{"compound": "CaHI", "space_group": "P4/nmm", "method": "DD-RSH-CAM with spin-orbit coupling", "calculated excess of the least direct gap over the band gap by DD-RSH-CAM [eV]": 0.53}
{"compound": "vacancy-ordered double perovskite potassium hexachlorostannate(IV)", "space_group": "Fm-3m", "method": "DD-RSH-CAM with spin-orbit coupling", "calculated excess of the least direct gap over the band gap by DD-RSH-CAM [eV]": 0.00}
{"compound": "TlInBr2", "space_group": "Pmmn", "method": "DD-RSH-CAM with spin-orbit coupling", "calculated excess of the least direct gap over the band gap by DD-RSH-CAM [eV]": 0.05}
{"compound": "BeGa2S4", "space_group": "I-42m", "method": "DD-RSH-CAM with spin-orbit coupling", "calculated excess of the least direct gap over the band gap by DD-RSH-CAM [eV]": 0.00}
{"compound": "Li2SrCaH6", "space_group": "Fm-3m", "method": "DD-RSH-CAM with spin-orbit coupling", "calculated excess of the least direct gap over the band gap by DD-RSH-CAM [eV]": 0.00}
{"compound": "thallium(I) fluoride", "space_group": "Pbcm", "method": "DD-RSH-CAM with spin-orbit coupling", "calculated excess of the least direct gap over the band gap by DD-RSH-CAM [eV]": 0.52}
{"compound": "lithium tetrahydroberyllate", "space_group": "P-42c", "method": "DD-RSH-CAM", "calculated excess of the least direct gap over the band gap by DD-RSH-CAM [eV]": 0.13}
{"compound": "Li4ZnP2", "space_group": "R3m", "method": "DD-RSH-CAM with spin-orbit coupling", "calculated excess of the least direct gap over the band gap by DD-RSH-CAM [eV]": 0.14}
{"compound": "KBePO4", "space_group": "Pna21", "method": "DD-RSH-CAM", "calculated excess of the least direct gap over the band gap by DD-RSH-CAM [eV]": 0.00}
{"compound": "Cs3InCl6", "space_group": "P21/c", "method": "DD-RSH-CAM with spin-orbit coupling", "calculated excess of the least direct gap over the band gap by DD-RSH-CAM [eV]": 0.14}
{"compound": "calcium peroxide", "space_group": "Immm", "method": "DD-RSH-CAM", "calculated excess of the least direct gap over the band gap by DD-RSH-CAM [eV]": 0.57}
{"compound": "rhombohedral cesium germanium trichloride", "method": "DD-RSH-CAM with spin-orbit coupling", "calculated excess of the least direct gap over the band gap by DD-RSH-CAM [eV]": 0.00}
{"compound": "Ca3In2Te4", "space_group": "P-3m1", "method": "DD-RSH-CAM with spin-orbit coupling", "calculated excess of the least direct gap over the band gap by DD-RSH-CAM [eV]": 0.46}
{"compound": "CsRbAg2H4", "space_group": "I-4", "method": "DD-RSH-CAM with spin-orbit coupling", "calculated excess of the least direct gap over the band gap by DD-RSH-CAM [eV]": 0.21}
{"compound": "cotunnite strontium fluoride", "method": "DD-RSH-CAM with spin-orbit coupling", "calculated excess of the least direct gap over the band gap by DD-RSH-CAM [eV]": 0.00}
{"compound": "Tl3BaCl5", "space_group": "I4/mmm", "method": "DD-RSH-CAM with spin-orbit coupling", "calculated excess of the least direct gap over the band gap by DD-RSH-CAM [eV]": 0.13}